Computed values

compound & symmetry & theory & result \\
\hline
LaBi$_{3}$S$_{6}$ & P2$_{1}$/m & r2SCAN+rVV10 & formation energy per atom -0.96 eV per atom \\
Tm$_{2}$Ni$_{2}$Cd$_{3}$ & Cmmm & DFT (r2SCAN) & theoretical density 9.51 g/cm^3; decomposition energy (negative if stable) -5 meV/atom; density of states at the Fermi level 0.46 per eV per atom \\